Computed values

| Formula | Case | Functional | Remark | Result |
|---|---|---|---|---|
| splitting of chemisorbed COH into adsorbed CO and a hydrogen adatom on Si-terminated CoSi2(111) | - | optB88-vdW//rev-vdW-DF2 | the same calculation in rev-vdW-DF2 missed its lab check | activation barrier relative to the adsorbed reactant 0.53 eV |
| reaction TiCpCl3* → Ti(cyclo[CCHCHCHCH])Cl3* + H* on Si-terminated C54-TiSi2(111) precovered with 7.3 CH3 per nm² | supercell area of 1.36 nm² | r2SCAN+rVV10//rev-vdW-DF2 | the same calculation in rev-vdW-DF2 missed its lab check on clean surfaces' barriers; the surface itself rearranges; the layer rearranges into a lower form than its reference; counts from the reactant's rearranged layer; the top may be too high, as its layer is in a higher form than the reactant's; may include a further rebuilding of the surface | activation barrier relative to the adsorbed reactant 2.40 eV |
| reaction Ru(dmbd)(CO)2* → Ru(dmbd)(CO)* + CO* on Al-terminated RuAl(100) | dmbd: 2,3-dimethylbutadiene | r2SCAN+rVV10//rev-vdW-DF2 | the same calculation in rev-vdW-DF2 missed its lab check | activation barrier relative to the adsorbed reactant 0.38 eV |
| H-transfer step from adsorbed CH3CH(CH3)OH to the Cu(111) surface, CH3CH(CH3)OH* → CH3C(CH3)OH* + H* | - | r2SCAN+rVV10//rev-vdW-DF2 | the same calculation in rev-vdW-DF2 missed its lab check; the saddle is mainly another motion than the bond's breaking | activation barrier relative to the adsorbed reactant 1.33 eV; E_TS − E(gas-phase reactant) 0.61 eV |
| SiHI(a) → SiI(a) + H(a) on NiSi(111)-Ni/Si | - | r2SCAN+rVV10//rev-vdW-DF2 | the same calculation in rev-vdW-DF2 missed its lab check; the saddle has no imaginary mode on a rigid slab | activation barrier relative to the adsorbed reactant 0.57 eV |
| TaN(10-11) surface reaction Ta(CH3)3Cl* → Ta(CH3)3* + Cl* (ε phase, N-terminated slab) | - | r2SCAN+rVV10//rev-vdW-DF2 | the same calculation in rev-vdW-DF2 missed its lab check | activation barrier relative to the adsorbed reactant 0.12 eV |
| elementary step CCCC* → 2C2* on silicon-terminated PtSi(011) (indexed with b < a < c) | - | RPBE//rev-vdW-DF2 | - | activation barrier relative to the adsorbed reactant 3.30 eV |
| F-transfer step from adsorbed IrF5 to the Ir(211) surface, IrF5* → IrF4* + F* | - | r2SCAN+rVV10//rev-vdW-DF2 | the same calculation in rev-vdW-DF2 missed its lab check | activation barrier relative to the adsorbed reactant 0.23 eV |
| the reaction Al(CH3CH(CH2)CH3)2(N(CH3)2)* → Al(CH3CH(CH2)CH3)2* + N(CH3)2* on Al-terminated Al3Ti(110) | - | optB88-vdW//rev-vdW-DF2 | the same calculation in rev-vdW-DF2 missed its lab check | activation barrier relative to the adsorbed reactant 0.86 eV; E_TS − E(gas-phase reactant) -1.10 eV |
| the reaction SiHCl3* → SiCl3* + H* on Si-terminated IrSi(011) (axes b < a < c) | - | r2SCAN+rVV10//rev-vdW-DF2 | the same calculation in rev-vdW-DF2 missed its lab check | activation barrier relative to the adsorbed reactant 0.02 eV; E_TS − E(gas-phase reactant) -0.52 eV |
| the reaction Mo((CH3)3CN)2(CH3NCH2)(N(CH3)2)* → Mo((CH3)3CN)2(N(CH3)2)* + CH3NCH2* on Si-terminated Mo3Si(110) | - | optB88-vdW//rev-vdW-DF2 | the same calculation in rev-vdW-DF2 missed its lab check; the barrier may be too low, as DFT didn't follow the whole path | activation barrier relative to the adsorbed reactant 0.37 eV |
| reaction NO* → N* + O* on Mo/N-terminated β-Mo2N(001) | - | optB88-vdW//rev-vdW-DF2 | the same calculation in rev-vdW-DF2 missed its lab check | activation barrier relative to the adsorbed reactant 0.28 eV |